Calculations on NdCoB5O10 (P21/c) with r2SCAN+U yield an energy of formation of -2.76 eV per atom.
With r2SCAN+rVV10, we obtain for SrSnI4 (C2/m) a field gradient Vzz (Sr) of 1.10 ×10²¹ V/m², a field gradient's asymmetry (Sr) of 0.48, a quadrupole coupling size (Sr) of 8.09 MHz, a highest NQR line (Sr) of 1.32 MHz, a field gradient Vzz (Sn) of 0.97 ×10²¹ V/m² and a field gradient's asymmetry (Sn) of 0.45.